clean Ir(111), surface Ir atom (bonded to 9 Ir, and to C of the adsorbate; 0.1 Å above the adsorbate-free surface's top heavy atom; one of 4 alike) beside intact adsorbed hexafluorobutadiene, coverage 0.98 per nm² by r2SCAN+rVV10 => shortest Ir–Ir bond length 2.70 Å, upper end of the Ir–Ir bond-length range 2.75 Å, length of the Ir-C bond to the adsorbed species 2.07 Å